Simulation summary

## fluorine-functionalized amorphous SiO₂ at a coverage of 4.1 F/nm², reaction F* + aniline → NHPh* + HF, A = 1.45 nm² per cell
r²SCAN+rVV10 results
remark: one patch of a glass that a learned potential made; the slab has a lower form
length of the new N-Si bond in the product: 1.70 Å